Simulation summary

At the r2SCAN+rVV10 level, the cesium mercury tin telluride Cs2HgSnTe4 [P4/nbm, No. 125] shows a bulk modulus B0 of 19 GPa.
According to r2SCAN, BeB2CN4 [I-4, No. 82] has a bulk modulus B0 of 364 GPa.
According to r2SCAN, V2RhIr [Amm2] has a bulk modulus B0 of 253 GPa.
At the r2SCAN+U level, Mo2Si2O7 [C2/m, No. 12] shows a bulk modulus B0 of 179 GPa.
At the r2SCAN level, the zirconium sulfide Zr3S4 [Pm-3m, No. 221] shows a bulk modulus B0 of 124 GPa.
According to PBEsol, the Ba-Ca-Ag compound BaCaAg10 [P6/mmm, No. 191] has a bulk modulus B0 of 77 GPa.
According to r2SCAN+U, the copper beryllium cobalt oxide CuBe2CoO4 [I-4, No. 82] has a bulk modulus B0 of 182 GPa.
At the r2SCAN+rVV10 level, the cesium mercury bromide CsHgBr3 [Pm-3m, No. 221] shows a bulk modulus B0 of 31 GPa.
At the r2SCAN level, the Cu-Be compound CuBe4 [I-4, No. 82] shows a bulk modulus B0 of 137 GPa.
At the r2SCAN level, the Ag-Ga-Al compound AgGaAl [P3m1, No. 156] shows a bulk modulus B0 of 90 GPa.
According to r2SCAN, SrAlGeO3(BO3) [R-3, No. 148] has a bulk modulus B0 of 127 GPa.
According to r2SCAN, Hf4CN3 [P-3m1, No. 164] has a bulk modulus B0 of 260 GPa.
At the r2SCAN+rVV10 level, Cu3GaTe4 [I-42m] shows a bulk modulus B0 of 62 GPa.
According to r2SCAN+U, the nickel molybdenum oxide Ni3Mo2O6 [C2/m, No. 12] has a bulk modulus B0 of 166 GPa.
According to r2SCAN+rVV10, HgPo [Pnnm, No. 58] has a bulk modulus B0 of 29 GPa.
At the r2SCAN level, the gold cadmium phosphide Au2CdP8 [P2_1/c, No. 14] shows a bulk modulus B0 of 74 GPa.